ordered CsMgAuSe$_{0.5}$S$_{1.5}$ (Cm); DFT (LDA) (remark: doubtful: it includes the strain energy of another functional's geometry); energy of mixing from CsMgAuS2 and CsMgAuSe2 in the Cmme structure 1.685 meV/atom